Computed values

r²SCAN-D4//ωB97X-D3(BJ) gives the gas-phase dissociative electron attachment e⁻ + BCl2(NEt2) → BCl(NEt2)⁻ + Cl (remark: not checked against measurements) a thermochemical threshold energy at 0 K of 4.66 eV.
PBE0-D3(BJ)//ωB97X-D3(BJ) gives the gas-phase dissociative electron attachment e⁻ + SbClBr2 → SbBr2 + Cl⁻ (remark: not checked against measurements) a thermochemical threshold energy at 0 K of -0.23 eV.
ωB97M-V//ωB97X-D3(BJ) gives the gas-phase dissociative ionization e⁻ + PH2Et → PHEt⁺ (rearranged) + H + 2 e⁻ (remark: not checked against measurements) a thermochemical threshold energy at 0 K of 11.28 eV.
PBE0-D3(BJ)//ωB97X-D3(BJ) gives the gas-phase ion-pair formation e⁻ + W(NtBu)(NMe2) → W(NMe2)⁻ + NtBu⁺ (rearranged) + e⁻ (remark: not checked against measurements; a ground state's spin is unsure) a thermochemical threshold energy at 0 K of 10.86 eV.
r²SCAN-D4//ωB97X-D3(BJ) gives the gas-phase dissociative ionization e⁻ + SnEt → Sn + C2H5⁺ + 2 e⁻ (remark: not checked against measurements; an atom's spin-orbit lowering may be too small) a thermochemical threshold energy at 0 K of 10.16 eV.
r²SCAN-D4//ωB97X-D3(BJ) predicts that the gas-phase ion-pair formation e⁻ + RhH(PF3)2 → Rh(PF3)2⁺ + H⁻ + e⁻ (remark: not checked against measurements) has a thermochemical threshold energy at 0 K of 9.57 eV.
PBE0-D3(BJ)//ωB97X-D3(BJ) predicts that the gas-phase ion-pair formation e⁻ + CHBrI → CBrI⁺ + H⁻ + e⁻ (remark: not checked against measurements) has a thermochemical threshold energy at 0 K of 11.60 eV.
CCSD(T)//ωB97X-D3(BJ) gives the gas-phase ion-pair formation e⁻ + BMe2(NH2) → BMe2⁺ + NH2⁻ + e⁻ (remark: not checked against measurements) a thermochemical threshold energy at 0 K of 11.15 eV.
PBE0-D3(BJ)//ωB97X-D3(BJ) predicts that the gas-phase dissociative electron attachment e⁻ + CoMe(CO)4 → CoMe(CO)3⁻ + CO (remark: not checked against measurements; the double hybrid and the other functionals disagree) has a thermochemical threshold energy at 0 K of -0.39 eV.
CCSD(T)//ωB97X-D3(BJ) predicts that the H⁻ + OAc⁺ (rearranged) ion-pair channel of gas-phase AcOH under electron impact (parent molecule: acetic acid) (remark: not checked against measurements) has a thermochemical threshold energy at 0 K of 11.59 eV.
r²SCAN-D4//ωB97X-D3(BJ) gives the gas-phase dissociative electron attachment e⁻ + Ti(OMe)3(SMe) → Ti(OMe)2(SMe) + OCH3⁻ (remark: not checked against measurements) a thermochemical threshold energy at 0 K of 2.76 eV.
B2GP-PLYP-D3(BJ)//ωB97X-D3(BJ) gives the electron-attachment-induced cleavage of vapor-phase SeO2F2 into neutral SeO2F and the atomic fluorine anion (remark: not checked against measurements) a thermochemical threshold energy at 0 K of -0.04 eV.
PBE0-D3(BJ)//ωB97X-D3(BJ) gives the electron-attachment-induced cleavage of vapor-phase OsO2F into neutral OsO2 and the atomic fluorine anion (remark: not checked against measurements) a thermochemical threshold energy at 0 K of 1.73 eV.
B2GP-PLYP-D3(BJ)//ωB97X-D3(BJ) gives the gas-phase ion-pair formation e⁻ + WMe → W⁺ + CH3⁻ + e⁻ (remark: not checked against measurements) a thermochemical threshold energy at 0 K of 10.32 eV.
r²SCAN-D4//ωB97X-D3(BJ) gives the gas-phase dissociative electron attachment e⁻ + GeMe3(CH2tBu) → GeMe2(CH2tBu)⁻ + CH3 (remark: not checked against measurements) a thermochemical threshold energy at 0 K of 1.85 eV.
ωB97M-V//ωB97X-D3(BJ) predicts that the gas-phase dissociative ionization e⁻ + AlBr3(OMe2) → AlBr3 + Me2O⁺ + 2 e⁻ (remark: not checked against measurements) has a thermochemical threshold energy at 0 K of 11.09 eV.
r²SCAN-D4//ωB97X-D3(BJ) gives the gas-phase dissociative ionization e⁻ + ZnMe(SiMe3) → ZnMe + SiMe3⁺ + 2 e⁻ (remark: not checked against measurements) a thermochemical threshold energy at 0 K of 9.02 eV.
PBE0-D3(BJ)//ωB97X-D3(BJ) predicts that the gas-phase dissociative electron attachment e⁻ + Cu(acac)(PH3) → Cu(acac)⁻ + PH3 (acac: acetylacetonato) (remark: not checked against measurements) has a thermochemical threshold energy at 0 K of 1.02 eV.
r²SCAN-D4//ωB97X-D3(BJ) predicts that dissociative ionization of gas-phase PHF2 by electron impact to give PHF⁺ + F + 2e⁻ (remark: not checked against measurements) has a thermochemical threshold energy at 0 K of 14.70 eV.
PBE0-D3(BJ)//ωB97X-D3(BJ) gives the dissociative attachment of a free electron to GeHBr2 (gas phase, products GeBr2⁻ and H) (remark: not checked against measurements) a thermochemical threshold energy at 0 K of -0.30 eV.
ωB97M-V//ωB97X-D3(BJ) predicts that the gas-phase dissociative electron attachment e⁻ + tBuCOOH → (CH3)3CCO2⁻ + H (parent molecule: pivalic acid) (remark: not checked against measurements) has a thermochemical threshold energy at 0 K of 1.31 eV.
r²SCAN-D4//ωB97X-D3(BJ) predicts that the gas-phase dissociative electron attachment e⁻ + NEt3 → CH3CHN(CH2CH3)2⁻ + H (parent molecule: triethylamine) (remark: not checked against measurements) has a thermochemical threshold energy at 0 K of 3.95 eV.
B2GP-PLYP-D3(BJ)//ωB97X-D3(BJ) predicts that the gas-phase dissociative ionization e⁻ + ZnEtCl → ZnEt + Cl⁺ + 2 e⁻ (remark: not checked against measurements) has a thermochemical threshold energy at 0 K of 17.46 eV.
B2GP-PLYP-D3(BJ)//ωB97X-D3(BJ) gives the gas-phase dissociative ionization e⁻ + Si(tBu)F3 → SiF3 + tBu⁺ + 2 e⁻ (remark: not checked against measurements) a thermochemical threshold energy at 0 K of 10.57 eV.
ωB97M-V//ωB97X-D3(BJ) predicts that the dissociative attachment of a free electron to SnBr2I (gas phase, products SnBrI⁻ and Br) (remark: not checked against measurements) has a thermochemical threshold energy at 0 K of -0.37 eV.
PBE0-D3(BJ)//ωB97X-D3(BJ) gives the gas-phase dissociative electron attachment e⁻ + MoCp2F2 → MoCpF2⁻ + Cp (remark: not checked against measurements) a thermochemical threshold energy at 0 K of 1.19 eV.
r²SCAN-D4//ωB97X-D3(BJ) predicts that dissociative electron ionisation of isolated IrBr(CO) (products: IrBr, CO⁺, 2 e⁻) (remark: not checked against measurements) has a thermochemical threshold energy at 0 K of 16.73 eV.
PBE0-D3(BJ)//ωB97X-D3(BJ) predicts that the gas-phase ion-pair formation e⁻ + Ga(NHMe)3 → Ga(NHMe)2⁻ + NHMe⁺ (rearranged) + e⁻ (remark: not checked against measurements) has a thermochemical threshold energy at 0 K of 7.96 eV.
CCSD(T)//ωB97X-D3(BJ) predicts that the dissociative (e, 2e) ionisation of an isolated Mg(allyl) molecule into allyl⁺ and atomic magnesium (remark: not checked against measurements) has a thermochemical threshold energy at 0 K of 8.67 eV.
ωB97M-V//ωB97X-D3(BJ) predicts that the electron-attachment-induced cleavage of vapor-phase Co(O)H2 into neutral Co(O)H and the atomic hydrogen anion (remark: not checked against measurements; the double hybrid and the other functionals disagree; a species has a lower, rearranged form; the neutral has a lower form) has a thermochemical threshold energy at 0 K of 0.62 eV.
PBE0-D3(BJ)//ωB97X-D3(BJ) predicts that the gas-phase dissociative ionization e⁻ + BH2(CF3) → BH(CF3) + H⁺ + 2 e⁻ (remark: not checked against measurements) has a thermochemical threshold energy at 0 K of 18.02 eV.
ωB97M-V//ωB97X-D3(BJ) gives the electron-induced heterolytic cleavage BCl2(NH3) → BCl(NH3)⁺ + Cl⁻ in the gas phase (remark: not checked against measurements) a thermochemical threshold energy at 0 K of 7.29 eV.